Calculated properties

Calculations on MgCdSi2Sb4 (space group I-4) with DFT-HSE06 yield a computed bandgap energy of 1.26 eV.
With G0W0 with spin-orbit coupling, we obtain for Cs2GeCl6 (space group Fm-3m) a computed bandgap energy of 5.00 eV.
Calculations on Rb3Bi2I6Br3 (space group P-3m1) with DFT-HSE06 yield a computed bandgap energy of 2.50 eV.
Calculations on HeLu2Hf2O7 (space group Fd-3m) with DD-r²SCANH with spin-orbit coupling yield a computed bandgap energy of 7.38 eV.
Calculations on PrCu4Al (space group P-6m2) with DFT-r2SCAN (remark: 4f levels left out) yield a computed bandgap energy of 0.00 eV.
Calculations on MgZn15Ga8O16N8 (space group P1) with B3LYP yield a computed bandgap energy of 2.94 eV.
With r²SCANh, we obtain for KMgBO3 (space group P213) a computed bandgap energy of 6.02 eV.
Calculations on Y16BiHf15O56 (space group R-3m) with DFT-HSE06 yield a computed bandgap energy of 1.12 eV.